DFT-PBEsol run on Bi3GaO6 [P2_1/c] finished: B0 = 128 GPa
PET-OMat-S (machine-learned potential) run on Ag2BeS2SnTe2 [C2] finished: B0 = 43 GPa